Simulation summary

Q: What does SevenNet-0 (machine-learned potential) give for GaZr$_3$ (Pm$\bar{3}$m)?
A: The bulk modulus K is 101 GPa.